According to rev-vdW-DF2, the elementary step CH$_2$N* → HCN* + H* on β-Mo$_2$N(001) (Mo/N termination) (remark: not checked against measurements) has a reaction energy with each species adsorbed separately of 0.01 eV.

According to PBE0-D3(BJ)/SMD//B3LYP-D4 with no outer waters, the aqueous conversion of [Cu(C6H5O7)(H2O)]²⁻ (roughly tetrahedral, singlet, ligand bound by 1 alcohol OH and 2 carboxyl O, protonated at coordinated alcohol O) to [Cu(C6H5O7)(H2O)]²⁻ (T-shaped, singlet, ligand bound by 1 alcohol OH and 1 carboxyl O, protonated at coordinated alcohol O) (ligand, in any protonation state: citrate) (remark: not checked against measurements) has a standard Gibbs energy change (ΔG°, 25 °C) of 5.8 kJ mol⁻¹.